DFT results

With DFT-r2SCAN, we obtain for the Nb-Os compound NbOs [Pm-3m, cubic] a magnetization M of 0.0 μB/atom.
With r2SCAN+rVV10, we obtain for Pt2SeBr2 [C2/c, monoclinic] a heat of formation of -0.3 eV/atom.
With r2SCAN+rVV10, we obtain for TlMoCl4 (thallium molybdenum chloride) [P-1, triclinic] a magnetization M of 0.0 μB/atom.
Calculations on UO2Cl [Cmcm, orthorhombic] with DFT-PBEsol yield a volume of 20 Å^3/atom.